[r²SCAN+rVV10] BiSb₂Te₃ (P3̄m1): mean on site force constant (Bi) = 71 N/m, mean on site force constant (Sb) = 77 N/m, mean on site force constant (Te) = 66 N/m
[r²SCAN+rVV10] GaAl₂Sb₃ (Cc): mean on site force constant (Ga) = 127 N/m, mean on site force constant (Al) = 134 N/m, mean on site force constant (Sb) = 150 N/m
[r²SCAN+rVV10] ZnIn₄P₄S (R3m): mean on site force constant (Zn) = 77 N/m, mean on site force constant (In) = 152 N/m, mean on site force constant (P) = 178 N/m, mean on site force constant (S) = 106 N/m
[r2SCAN] RbNa2NbO4 (I-42m): mean on site force constant (Rb) = 48 N/m, mean on site force constant (Na) = 57 N/m, mean on site force constant (Nb) = 754 N/m, mean on site force constant (O) = 203 N/m
[r2SCAN] CaIrO₃ (Cmcm): mean on site force constant (Ca) = 122 N/m, mean on site force constant (Ir) = 572 N/m, mean on site force constant (O) = 208 N/m
[r²SCAN+rVV10] Ba₆N₃HCl₂ (P3̄m1): mean on site force constant (Ba) = 75 N/m, mean on site force constant (N) = 54 N/m, mean on site force constant (H) = 21 N/m, mean on site force constant (Cl) = 37 N/m
[r2SCAN] BaAuSF (Cmme): mean on site force constant (Ba) = 88 N/m, mean on site force constant (Au) = 110 N/m, mean on site force constant (S) = 119 N/m, mean on site force constant (F) = 57 N/m
[r2SCAN] BaZn2P2 (I4/mmm): mean on site force constant (Ba) = 45 N/m, mean on site force constant (Zn) = 81 N/m, mean on site force constant (P) = 113 N/m
[r2SCAN] TaIrSi (F4̄3m): mean on site force constant (Ta) = 323 N/m, mean on site force constant (Ir) = 313 N/m, mean on site force constant (Si) = 159 N/m
[r²SCAN+rVV10] MnNb2S6 (C2/m): mean on site force constant (Mn) = 185 N/m, mean on site force constant (Nb) = 277 N/m, mean on site force constant (S) = 156 N/m
[r2SCAN] YRh₃B₂ (P6/mmm): mean on site force constant (Y) = 103 N/m, mean on site force constant (Rh) = 199 N/m, mean on site force constant (B) = 127 N/m
[r2SCAN] CdHPO₃ (R3̄): mean on site force constant (Cd) = 130 N/m, mean on site force constant (H) = 155 N/m, mean on site force constant (P) = 960 N/m, mean on site force constant (O) = 328 N/m
[r²SCAN+U] Ba₂CaCr₂O₆ (I4/mmm): mean on site force constant (Ba) = 125 N/m, mean on site force constant (Ca) = 115 N/m, mean on site force constant (Cr) = 323 N/m, mean on site force constant (O) = 148 N/m
[r2SCAN] ZnInGaO₄ (R3m): mean on site force constant (Zn) = 169 N/m, mean on site force constant (In) = 265 N/m, mean on site force constant (Ga) = 307 N/m, mean on site force constant (O) = 210 N/m
[r2SCAN] LaCO (C2/m): mean on site force constant (La) = 191 N/m, mean on site force constant (C) = 474 N/m, mean on site force constant (O) = 124 N/m
[r²SCAN+rVV10] NiMnTeS (R3m): mean on site force constant (Ni) = 155 N/m, mean on site force constant (Mn) = 99 N/m, mean on site force constant (Te) = 127 N/m, mean on site force constant (S) = 117 N/m